Computed values

[DFT (r2SCAN)] WMo₂Cr [P4mm]: partial DOS of W 5d states at EF per eV and W atom = 0.27, partial DOS of Mo 4d states at EF per eV and Mo atom = 0.37, partial DOS of Cr 3d states at EF per eV and Cr atom = 0.59